[GFN1-xTB (tight binding)] TaWMo₂Se₈ (#187), -1.6% biaxial strain in the (0001) plane: electronic DOS in a window of about ±0.4 eV centered on the Fermi energy = 0.299 states/eV per atom, energy relative to the unstrained structure = 5.417 meV per atom, average in-plane normal stress (+ tensile, − compressive) = -2.831 GPa
[DFT-PBEsol] NiAs-type CrTe (P63/mmc), spins alternating (0001) planes (remark: doubtful): electronic DOS in a window of about ±0.4 eV centered on the Fermi energy = 0.972 states/eV per atom
[DFT-PBEsol] AgAlSb₄O₁₂ (#10) (remark: doubtful): electronic DOS in a window of about ±0.4 eV centered on the Fermi energy = 0.063 states/eV per atom
[BLYP] TaTiN2 (P-6m2): electronic DOS in a window of about ±0.4 eV centered on the Fermi energy = 0.588 states/eV per atom, maximum local spin moment = 0.000 μB
[SCAN] Co₃Ni₂Si₁₀ (#12), +3% uniaxial strain along [010]: electronic DOS in a window of about ±0.4 eV centered on the Fermi energy = 0.214 states/eV per atom
[r2SCAN+D3(BJ)] WV2ReS8 (Pmm2), on the lattice of WMo2ReS8: electronic DOS in a window of about ±0.4 eV centered on the Fermi energy = 0.260 states/eV per atom
[DFT-PBEsol] bct Sn (#139): electronic DOS in a window of about ±0.4 eV centered on the Fermi energy = 0.545 states/eV per atom
[r2SCAN+rVV10] Pt2NCl (P42): electronic DOS in a window of about ±0.4 eV centered on the Fermi energy = 0.571 states/eV per atom
[DFT-PBE] CsRu2O6 (Fd-3m): electronic DOS in a window of about ±0.4 eV centered on the Fermi energy = 0.731 states/eV per atom
[DFT-PBE] V₇WCN₅ (#38): electronic DOS in a window of about ±0.4 eV centered on the Fermi energy = 0.573 states/eV per atom
[GFN1-xTB (tight binding)] W₃SnSe₈ (#25): electronic DOS in a window of about ±0.4 eV centered on the Fermi energy = 0.232 states/eV per atom
[DFT-PBE] BaFe₂Al₉ (#191), -1% biaxial strain in the (0001) plane (remark: doubtful): electronic DOS in a window of about ±0.4 eV centered on the Fermi energy = 0.533 states/eV per atom